Simulation summary

Within PBEsol, the (001) surface of PdPS (space group P213) (8.7 Å film) is found to have a surface energy γ of 0.56 J/m2.
Within vdW-DF2, the (11-20) surface plane of rhombohedral PdNi3 (space group R-3m, no. 166) (3.9 Å slab) (remark: doubtful: it includes the strain energy of another functional's geometry) is found to have a surface energy γ of 1.26 J/m2.
The (010) surface plane of monoclinic PbSnSTe (space group P21/m, no. 11) (10.8 Å slab) was studied in HSE06, where its surface energy γ equals 0.25 J/m2.
Within HISS+SOC, the (110) surface plane of tetragonal CaLaS2 (space group P4/mmm, no. 123) (17.2 Å slab) (remark: doubtful: it includes the strain energy of another functional's geometry) is found to have a surface energy γ of 0.56 J/m2.
The (11-20) surface of InAu2SbBi2 (space group R3m) (7.1 Å film) was studied in PET-OMat-S (machine-learned potential), where its surface energy γ equals 0.34 J/m2.
Within HSE06, the (111) surface of L12 TaRh3 (space group Pm-3m) (17.8 Å film) (remark: doubtful: it includes the strain energy of another functional's geometry) is found to have a surface energy γ of 2.73 J/m2.
The (10-10) surface of UOs2 (space group P63/mmc) (9.3 Å film) was studied in BEEF-vdW (remark: doubtful: it includes the strain energy of another functional's geometry), where its surface energy γ equals 2.58 J/m2.
Within r²SCAN, the (10-11) surface of Nb6Cr7 (space group R-3m) (4.2 Å film) is found to have a surface energy γ of 3.00 J/m2.